First-principles data

r2SCAN ΔSCF gives an O atom (neighbours Ga at 1.93 Å (which has 4 O), Ga at 2.01 Å (4 O), Zn at 2.10 Å (4 O), Zn at 2.12 Å (4 O); 2.54 Å from the defect) at an O vacancy (charge +2; the missing O was bonded to 2 Ga and 1 Zn; nearest metals Ga at 2.0 Å, Ga at 2.4 Å, Zn at 2.9 Å, Ga at 3.0 Å and Zn at 3.7 Å) in amorphous Ga-Zn-O with Ga:Zn = 2:1 (remark: not checked against measurements; a learned potential made the glass; includes a lasting rearrangement of the glass; without the cell's charged background, about 0.2 eV higher per unit of positive charge) a ΔBE(O 1s) relative to the O mean in the defect-free film of 1.11 eV.
PBEsol ΔSCF on r2SCAN geometries predicts that Mg on Hf's site next to Mg on Hf's site in monoclinic HfO2 [P21/c] (charge -2, atom: O with 1 O at 1.49 Å, 1 Mg at 2.04 Å and 1 Hf at 2.20 Å, 2.0 Å from the defect) (remark: such values missed their lab check; less sure, as charge may have moved towards the hole) has an O 1s core-level shift relative to the same site in the perfect crystal of 1.61 eV and an O 1s binding energy minus its site-averaged value in the defect-free lattice of 1.37 eV.